First-principles data

A surface Si atom (bonded to 3 Si, and to Si of the adsorbate; 0.3 Å below the adsorbate-free surface's top heavy atom) beside reacted SiH4 (split into SiH3 (on Si) and H (on Si)) on bare Si(100), with buckled dimers (p(2×2)) (coverage 0.85 per nm²) was studied in r²SCAN+rVV10 (remark: other products may be lower), where its min. Si-Si bond distance equals 2.36 Å, its maximum bond distance r<sub>max</sub>(Si–Si) equals 2.38 Å and its silicon–silicon bond length to the adsorbed species equals 2.34 Å.